Within r2SCAN, orthorhombic MnFe₂SiGe [Pmma] is found to have a net moment of 1.45 μB per atom.
cubic ordered Ta₀.₇₅Nb₀.₂₅FeCoGa [P4̄3m] (at 4 GPa) was studied in r2SCAN, where its net moment equals 0.25 μB per atom.
TiPt6Ge6 [P6/mmm] was studied in r2SCAN, where its net moment equals 0.09 μB per atom.
Within r2SCAN, rhombohedral MnPd₂Al₄ [R3̄m] (spins alternating (10-10) planes) is found to have a net moment of 0.00 μB per atom.
rhombohedral Cm₃CdO₄ [R3̄m] was studied in PBEsol+SOC, where its net moment equals 0.00 μB per atom.
Cr3NbHf2N6 [P3m1] was studied in HSEsol, where its net moment equals 0.62 μB per atom.
Within r2SCAN, Sr2LaFe3O9 [P-3m1] (+1% biaxial strain in the (0001) plane, other dimensions held) is found to have a net moment of 0.82 μB per atom.
TiCr2Ga5 [I4/mmm] was studied in PBEsol (remark: not the ground state), where its net moment equals 0.40 μB per atom.
Within HSE06, FeCo4Ni8 [C2/m] (at 8 GPa) is found to have a net moment of 1.29 μB per atom.
CrRuBr6 [C2/m] was studied in HSE06, where its net moment equals 0.62 μB per atom.
Within r2SCAN, orthorhombic U₂TlSe₆ [Immm] is found to have a net moment of 0.47 μB per atom.
cubic TaTi₂ [Fd3̄m] was studied in BLYP, where its net moment equals 0.33 μB per atom.
Within WC, cubic VFeCoGa [F4̄3m] (+1.6% uniaxial strain along [001]) is found to have a net moment of 0.24 μB per atom.
triclinic Li₆FeO₄ [P1] was studied in PBE+U, where its net moment equals 0.36 μB per atom.
Within PBEsol, orthorhombic ZnNi₅ [Cmmm] (-3% uniaxial strain along [100]) is found to have a net moment of 0.31 μB per atom.
Within PBEsol, full-Heusler MnCo₂Al (+1.6% biaxial strain in the (110) plane, other dimensions held) is found to have a net moment of 1.01 μB per atom. Experimentally, unstrained MnCo2Al (Fm-3m) has a saturation moment per atom of 1 μB.
monoclinic Fe₂PdMn₆ [C2/m] was studied in r2SCAN (remark: not the ground state; doubtful), where its net moment equals 0.27 μB per atom.
Within OFR2, MnAu9Co2 [P4/mmm] is found to have a net moment of 0.67 μB per atom.
cubic Np₃Te₄ [I4̄3d] was studied in HSE06, where its net moment equals 1.85 μB per atom.
Within r2SCAN, Mn4CoCu7Al4 [P-43m] is found to have a net moment of 1.01 μB per atom.
tetragonal MnBeSe₂ [P4̄m2] (spins parallel) was studied in PBEsol+U, where its net moment equals 1.25 μB per atom.
Within LDA, Ti2CoCu [P4/mmm] (on the lattice of Ti2CoAu) is found to have a net moment of 0.09 μB per atom.
Within r2SCAN, MnRuZn4 [Immm] (remark: not the ground state) is found to have a net moment of 0.68 μB per atom.
rhombohedral MnPtTe [R3m] (-1.5% uniaxial strain along [1-100]) was studied in HSE06, where its net moment equals 0.00 μB per atom.